Calculated properties

PBEsol+U+SOC gives cubic MnCdAl4O8 [F-43m] (remark: doubtful: it includes the strain energy of another functional's geometry) a mixing enthalpy with respect to Fd-3m CdAl2O4 and Fd-3m MnAl2O4 of 4.571 meV per atom.